Zn₇CdMg₂₄Te₃₂ (space group P4̄3m) was studied in HSEsol, where its E_f equals -0.9 eV/atom.
Within r²SCAN+rVV10, As₂TeSe₆ (space group C2/m) is found to have an E_f of 0.0 eV/atom.